| Compound | Space group | System | Functional | Average surface formation energy [J m⁻²] | Position of filled surface states above the valence band edge [eV] | Lowest empty surface level below the bottom of the conduction band [eV] | Isotropic part of the mean tensile surface stress [N/m] |
|---|---|---|---|---|---|---|---|
| Co-Cl boracite (B7ClCo3O13) | R3c, rhombohedral | (11-20) facet, terminated by a half-occupied layer of O, with B (out of B2O2), O, a half-occupied layer of Co2O2, a half-occupied layer of B, a half-occupied layer of Co2O2, O, BO2 (out of B2O2), a half-occupied layer of O and 4 O beneath | r²SCAN+U | 1.11 | 0.68 | 0.84 | 0.2 |